Formula; Symmetry; System; Functional; Remark; Result
amorphous In-Zn mixed oxide with a molar In-to-Zn ratio of 1:1; -; 36 Zn atoms, pristine structure from quench run 2; HSE06 on r2SCAN geometries; "such values missed their lab check; a learned potential made the glass"; "mean size of the quadrupole coupling C_Q of ⁶⁷Zn (over all) 20.4 MHz; mean size of the quadrupole coupling C_Q of ⁶⁷Zn (over the 30 bonded to 4 O) 21.0 MHz; mean size of the quadrupole coupling C_Q of ⁶⁷Zn (over the 6 bonded to 5 O) 17.6 MHz"
Ga₀.₇₅Sc₀.₂₅N in the flat-layer P6_3/mmc-type hexagonal structure (planarity imposed), 8.33% of cation sites occupied by La; -; stress-free, Ga₃₂Sc₁₂La₄N₄₈ SQS supercell, one configuration; LDA; not checked against measurements; "lattice constant a 3.466 Å; lattice constant c 4.612 Å"
amorphous Si3N4 with 4.3 NH2 and 4.3 NH per nm²; -; reaction Mo(cht)(CO)3 → Mo(cht)(CO)2* + CO (Mo(cht)(CO)3 = tricarbonyl(cycloheptatriene)molybdenum), 1.16 nm² cell, gas at 10 Pa; transition-state theory on ωB97M-V//r2SCAN+rVV10; "r2SCAN+rVV10 missed its lab check on sticking probabilities; its edge-sharing tetrahedra may be unusually reactive; one patch of a glass that a learned potential made; the slab has a lower form"; "log10 of the net rate per site in s⁻¹, ignoring competing reactions (150 °C) -8.9; log10 of the net rate per site in s⁻¹, ignoring competing reactions (250 °C) -7.6; log10 of the net rate per site in s⁻¹, ignoring competing reactions (350 °C) -6.6; log10 of the net rate per site in s⁻¹, ignoring competing reactions (450 °C) -5.9"
Si(100)-(2×1):H,NH₂ with one of each on every dimer and all NH₂ along the same edge of the row; -; Zr atom (bonded to 4 Cl, and to 2 N of the surface) of intact adsorbed ZrCl4, adsorbed at an areal density of 0.85/nm²; r2SCAN+rVV10; -; "shortest bond length Zr-Cl 2.38 Å; longest bond length Zr-Cl 2.44 Å; bond length Zr-N (to the surface) 2.44 Å; height above the adsorbate-free surface's top heavy atom 1.5 Å"
InAl7N8; Cm; Er on In's site, an ordered alloy; r2SCAN with HSE06 band edges + a polaron self-interaction correction; -; "zero phonon line (electron capture at charge +1) 4.00 eV; relaxation energy (electron capture at charge +1) 0.64 eV; mean phonon energy (electron capture at charge +1) 69 meV; lower bound on the Huang Rhys factor (electron capture at charge +1) 9.2; classical barrier to nonradiative capture (electron capture at charge +1) 4.43 eV; emission width at 300 K (electron capture at charge +1) 0.53 eV"
tetragonal (P4mm) PbTiO₃(001) sandwiched between SrO-terminated SrRuO₃(001) electrodes under short-circuit conditions; -; 17 cation planes thick, ending in TiO2, cubic perovskite SrRuO3 strained to fit the film, abrupt single-domain model, with Zr in place of all the outermost cations at its top interface, polarized away from the top interface, at the interface that the polarization points away from; r2SCAN+rVV10; not checked against measurements; "areal density of contacts from the film's Zr to the electrode's Sr 26.6 per nm²; shortest length of contacts from the film's Zr to the electrode's Sr 3.53 Å; mean length of contacts from the film's Zr to the electrode's Sr 3.53 Å"
4H-silicon carbide; -; point defect Cl_C, C_h site, net magnetic moment 1 μB when the charge is 0 and 0 μB when it is -1; r2SCAN; such energies were too low in their lab check; "vertical photoionization energy (electron release from charge -1) 0.70 eV; vertical emission energy if radiative (hole capture at charge -1) 1.90 eV"
baddeleyite-type hafnia; -; F_O-F_O associate, charge -2, on the O site with 3 Hf at 2.04 to 2.14 Å, atom: F with 3 Hf at 2.16 to 2.80 Å, 1 F at 2.29 Å and 4 O at 2.43 to 2.74 Å, part of the defect; HSE06 ΔSCF on r2SCAN geometries; such values missed their lab check, which had only other elements; core-level F 1s binding-energy shift (relative to F on O's site at charge +1) -1.78 eV
zincblende Si₀.₅Ge₀.₅; F4̄3m, cubic; P_Ge-V_Si associate, an ordered alloy, charge -1, spin 1, about C3v symmetry, nucleus: Ge with 3 Si at 2.41 to 2.43 Å, with the most spin, mean of 3 alike; HSE06; "the ground state is unsure; the isotropic part lacks core polarization"; "principal ⁷³Ge hyperfine value (smallest in size) -109 MHz; principal ⁷³Ge hyperfine value (middle in size) -109 MHz; principal ⁷³Ge hyperfine value (largest in size) -129 MHz"
non-crystalline silicon oxycarbide containing 9 atom % C but no H (simulation cell Si₄₂C₁₀O₆₄); -; one Cl2 molecule, at one cell's limiting aperture, a ring window of 7 Si and 7 O atoms, centered 2.24 Å from the closest atom of the undeformed glass, nearest contact Cl–O 2.63 Å; transition-state theory on r2SCAN+rVV10; "not checked against measurements; the glass is a bond-switching model; for the intact gas, which may also react with the glass; uncertain by an order of magnitude or more; a real film may be far more permeable"; "log10 of the permeability in mol/(m s Pa) (that cell's, dilute gas, 200 °C) -36.6; log10 of the permeability in mol/(m s Pa) (that cell's, dilute gas, 400 °C) -30.6; log10 of the permeability in mol/(m s Pa) (that cell's, dilute gas, 900 °C) -24.4"
the gas-phase dissociative electron attachment e⁻ + Et2S → CH3CH2SCH2CH2⁻ (as loosely held pieces) + H; -; parent molecule: diethyl sulfide; r2SCAN-D4//ωB97X-D3(BJ); not checked against measurements; thermochemical threshold energy at 0 K 2.53 eV
bare Ru(0001) versus amorphous SiO2 with 4.1 OH per nm²; -; "initial uptake of (tert-butylimido)tris(dimethylamido)tantalum after the inhibitor aniline (100 Pa; a layer with a one-molecule gap in each cell wherever it stays), precursor at 10 Pa"; transition-state theory on rev-vdW-DF2//r2SCAN+rVV10 (no better than guessing on published processes); "this method missed its lab check on sticking probabilities; first steps on ideal surfaces, not a film's selectivity; one patch of a glass that a learned potential made; the limits are for a further step that takes 1 s or no time; the slab has a lower form; this approach missed its lab check on selectivity; uptake on Ru(0001) may be too high"; "lower limit of log10 of the uptake rate on Ru(0001) over that on SiO2 (250 °C) -7.4; lower limit of log10 of the uptake rate on Ru(0001) over that on SiO2 (350 °C) -9.7; upper limit of log10 of the uptake rate on Ru(0001) over that on SiO2 (250 °C) 0.0; upper limit of log10 of the uptake rate on Ru(0001) over that on SiO2 (350 °C) -0.5"
SiO₂(101) surface in the α-cristobalite phase with a silanol number of 4.9 OH/nm² (single silanols); -; etch step (*O)3SiF + MeOH(g) → (*O)2SiF(OCH3) + *OH (MeOH breaking the Si-O back bond), supercell cross-section 1.63 nm²; RPBE//r2SCAN+rVV10; not checked against measurements; "adsorption energy before reaction (negative if bound) -0.35 eV; reaction energy (from the separated reactants to the product) 1.31 eV; reaction energy (from the separated reactants to the product, at the best site found) 0.45 eV"
isolated Rh adatom on Rh(111); -; -; transition-state theory on RPBE with PBEsol's prefactor; "the same calculation in r2SCAN+rVV10 missed its lab check on barriers; functionals disagree on its spin"; "rate per path of hopping in the easiest direction (25 °C) 1.6e+10 s⁻¹; rate per path of hopping in the easiest direction (100 °C) 4.2e+10 s⁻¹"
gallium(III) nitride (GaN); -; Al_Ga-V_Ga associate, charge -2, spin 1/2, about C1 symmetry, nucleus: Al with 4 N at 1.80 to 1.92 Å, part of the defect, 3.88 Å from the atom with the most spin; PBEsol on HSE06 geometries; the isotropic part lacks core polarization; "isotropic ²⁷Al hyperfine coupling a -2.31 MHz; axial ²⁷Al hyperfine coupling b (A∥ = a + 2b) 0.22 MHz"
amorphous In-Ga-Zn oxide (In:Ga:Zn = 2:2:1); -; "Ga atom (neighbours O at 1.89, 1.95, 2.04 and 2.04 Å; H at 1.58 Å; nearest metal Ga at 2.89 Å; 1.58 Å from the defect) at interstitial H (charge -1; as H on metal; nearest metals Ga at 1.6 Å, In at 2.7 Å, Zn at 2.8 Å, In at 3.1 Å and Ga at 3.5 Å)"; HSE06 on r2SCAN geometries; "such values missed their lab check; a learned potential made the glass; usually not the lowest form at this charge; includes a lasting rearrangement of the glass"; "quadrupole coupling C_Q of ⁷¹Ga -29.9 MHz; field-gradient asymmetry η 0.14"